Simulation summary

A Mn atom occupying an Al lattice site (MnAl) in corundum (Al2O3) (charge -1, 5 unpaired electrons, no free-carrier scattering, 1e20 defects/cm³, averaged over directions) was studied in HSE06 (partly with r2SCAN force constants) + T-matrix and Boltzmann transport (remark: the same calculation in r2SCAN missed its lab check on dopants that give free carriers; the defect's scattering is probably a little low; leaves out scattering by the defect's spin or reorientation), where its lattice thermal conductivity at 200 K equals 53.2 W/(m K), its lattice thermal conductivity at 400 K equals 22.3 W/(m K) and its lattice thermal conductivity at 600 K equals 14.9 W/(m K).
Within r2SCAN with spin–orbit coupling, beta-WB (remark: not checked against measurements) is found to have an electron-phonon coupling constant λ of 0.701, a transport electron-phonon coupling constant λ_tr (along a) of 0.745, a transport electron-phonon coupling constant λ_tr (along b) of 0.680, a transport electron-phonon coupling constant λ_tr (along c) of 0.788 and a logarithmic average phonon energy ω_log of 23.4 meV.
Within ωB97X-D3(BJ), gaseous SnCl3(NSi2H6) (name: trichloro(disilylamido)tin) is found to have a Hirshfeld charge on the Sn atom of 0.61 e, a Hirshfeld charge on each Cl atom of -0.15 e and a Hirshfeld charge on the disilylamido ligand of -0.17 e.
The complex formed by an O monovacancy and a Cl atom occupying an O lattice site (VO–ClO) in baddeleyite (ZrO2) (charge -2, spin 1/2, on the O site with 4 Zr at a mean 2.21 Å and the O site with 3 Zr at a mean 2.09 Å, about C1 symmetry, nucleus: O with 4 Zr at 2.14 to 2.30 Å, 2.3 Å from the atom with the most spin) was studied in DD-PBE0 on HSE06 geometries, where its isotropic ¹⁷O hyperfine coupling a equals -2.52 MHz, its axial ¹⁷O hyperfine coupling b (A∥ = a + 2b) equals -2.64 MHz and its net spin on the atom (in its Voronoi cell) equals 0.035 electrons.
amorphous InGaZnO4 (quenching rate = 3 K/ps) with one O atom replaced by N (at an O site originally bonded to Ga at 1.85 Å, Zn at 1.97 Å, Zn at 2.14 Å, In at 2.21 Å, Fermi level at the conduction band minimum, against ½N2 and ½O2) was studied in r2SCAN (remark: a learned potential made the glass; not checked against measurements, and a related check on crystals missed; one site in one model; includes a lasting rearrangement of the glass), where its formation energy (charge +1) equals 5.69 eV.
the reaction Rh(acac)(CO)2* → Rh(acac)(CO)* + CO* on Rh(111) precovered with 5.7 NH per nm² (1.57 nm² cell, acac: acetylacetonate) was studied in rev-vdW-DF2 (remark: this method missed its lab check on clean surfaces' barriers), where its activation barrier from the adsorbed reactant equals 0.33 eV, its energy of the transition state relative to the gas-phase reactant equals -2.10 eV and its energy of the transition state less that on the clean surface, both relative to the gas equals 0.94 eV.
adsorbed CH3Cl on Si–Ti-terminated C54-TiSi2(131) (lattice constants ordered a < b < c) was studied in detailed balance with unit sticking on r2SCAN+rVV10//rev-vdW-DF2 (remark: the same calculation in rev-vdW-DF2 missed its lab check on binding energies), where its log10 of the desorption rate constant in s⁻¹ (200 °C) equals 5.2, its log10 of the desorption rate constant in s⁻¹ (300 °C) equals 6.8 and its log10 of the desorption rate constant in s⁻¹ (400 °C) equals 8.0.
interstitial H in non-crystalline Ga-Zn oxide of metal ratio Ga:Zn = 2:1 (mean over sites) was studied in HSE06 + transition-state theory with r2SCAN prefactors (remark: a learned potential made the glass; not checked against measurements), where its log10 of the lowest-barrier hop's rate per second (charge -1, from H on metal to a hydroxyl, at 100 °C) equals -7.2, its log10 of the lowest-barrier hop's rate per second (charge -1, from H on metal to a hydroxyl, at 250 °C) equals -1.4 and its log10 of the lowest-barrier hop's rate per second (charge -1, from H on metal to a hydroxyl, at 400 °C) equals 1.9.
Within rev-vdW-DF2, an ordered monolayer of the amine C8H19N (R-NH2 → RNH2*, R = octyl) on bare monoclinic WO3(001) (1.84 molecules per nm², 1 per cell) is found to have a number of gauche bonds in the tails of 0 per cell, a mean number of bonds to the surface of 1 per molecule and a bond length from the molecule's N to the surface's W of 2.35 Å.
Within rev-vdW-DF2, the reaction HBr* + O* → OH* + Br* on Mo(111) (remark: not checked against measurements) is found to have a reaction energy (each species adsorbed separately) of -1.87 eV.
Substitutional Co (CoOs) in Os (P63/mmc) was studied in optB86b-vdW on r2SCAN geometries, where its magnetic moment of Co equals 0.0 μB.
Within PBEsol, Mo/Cu(2 ML)/Ir(111) (single adatom, pseudomorphic film) (remark: the same calculation in r2SCAN+rVV10 missed its lab check on metal adatoms; the adatom is metastable, as it's lower once it enters or rearranges the surface; functionals disagree on its spin; the added element's arrangement is assumed) is found to have an adsorption energy from the free atom (negative if bound) of -3.261 eV.
Within rev-vdW-DF2, NbP (I41md) (remark: not checked against measurements) is found to have a harmonic free energy of formation at 200 °C (from solid Nb and black phosphorus) of -0.999 eV/atom, a harmonic free energy of formation at 300 °C (from solid Nb and black phosphorus) of -0.990 eV/atom and a harmonic free energy of formation at 400 °C (from solid Nb and black phosphorus) of -0.981 eV/atom.
B in an interstitial position (B_i) in GaAs (charge +1, no free-carrier scattering, 1e20 defects/cm³) was studied in PBEsol (partly with r2SCAN force constants) + T-matrix and Boltzmann transport (remark: the same calculation in r2SCAN missed its lab check on dopants that give free carriers; the defect's scattering is probably a little low; from a small supercell, whose images affect the defect strongly), where its mean phonon-defect scattering rate from the force-constant change alone (0.5 THz) equals 0.041 ns⁻¹, its mean phonon-defect scattering rate from the force-constant change alone (1 THz) equals 1.6 ns⁻¹, its mean phonon-defect scattering rate from the force-constant change alone (1.5 THz) equals 89 ns⁻¹, its mean phonon-defect scattering rate from the force-constant change alone (2 THz) equals 71 ns⁻¹, its mean phonon-defect scattering rate from the force-constant change alone (3 THz) equals 64 ns⁻¹ and its mean phonon-defect scattering rate from the force-constant change alone (4 THz) equals 51 ns⁻¹.
Within HSE06 ΔSCF on r2SCAN+rVV10 geometries, a C atom (bonded to 3 H and In; one of 2 alike) of gaseous (3-dimethylaminopropyl)dimethylindium (InMe2(dmp)) (isolated molecule) (remark: its lab check passed, but lacked some of these elements) is found to have a core-level C 1s binding energy (from the vacuum level, calibrated to one measured line) of 288.76 eV and a core-level C 1s binding-energy shift (relative to C bonded to 4 H in gaseous CH4) of -2.08 eV.
Si:Bi (Fd-3m, [Bi] = 9.2×10²⁰ cm⁻³, 1.85% of Si sites) (periodic array of neutral dopants, at the undoped r2SCAN lattice, no spin-orbit coupling) was studied in TASK on r2SCAN geometries (remark: the same calculation in HSE06 missed its lab check), where its optical effective mass (undoped host with as many electrons in rigid bands) equals 0.353 m_e and its unscreened plasma energy (undoped host with as many electrons in rigid bands) equals 1.89 eV.